r2SCAN gives FeNi (C2/m) a saturation magnetisation μ_0M_s of 1.84 T and a DOS spin polarization at EF of -64 %. Experimentally, FeNi (Fm-3m) has a saturation magnetisation of 1.6 T (300 K, saturation flux density, quasi-static).